Computed values

thermal ALD of RhSi on Si-terminated MnP-type RhSi(011) (axes b < a < c) from [RhCl(PF3)2]2, then SiH3N(CH3)2, doses: 10 Pa for 2 s then 100 Pa for 10 s, with 5 s purges
functional: a mean-field microkinetic model on r2SCAN+rVV10//rev-vdW-DF2 (worse than guessing on published processes)
remark: this model missed its lab check; growth from the precursor alone may be false; some by-products' volatility is assumed; saturation is unsure, as dense layers rebuild the surface; self-limited growth; the amount may depend on the film's assumed reach
net Rh gain per ALD cycle at a substrate temperature of 400 °C: 27 atoms/nm²
net Si gain per ALD cycle at a substrate temperature of 400 °C: 36 atoms/nm²